DFT results

* TbRh3C (Pm-3m, no. 221): r2SCAN meta-GGA DOS(EF) 0.10 per eV per atom
* Zr3Rh7Si4 (C2/m, no. 12): r2SCAN meta-GGA DOS(EF) 0.47 per eV per atom
* Y2CoIr4Si3 (P-4m2, no. 115): r2SCAN meta-GGA DOS(EF) 0.47 per eV per atom
* SrCa2InO (P4/mmm, no. 123): r2SCAN+rVV10 DOS(EF) 0.50 per eV per atom
* YRuIrP2 (I-4m2, no. 119): r2SCAN meta-GGA DOS(EF) 0.32 per eV per atom
* Zr3NiIrPtAl3 (P-6, no. 174): r2SCAN meta-GGA DOS(EF) 0.38 per eV per atom
* Mg5AuIn4 (P4/mmm, no. 123): r2SCAN meta-GGA DOS(EF) 0.38 per eV per atom
* Y3MgSc3Se8 (R-3m, no. 166): r2SCAN meta-GGA DOS(EF) 0.29 per eV per atom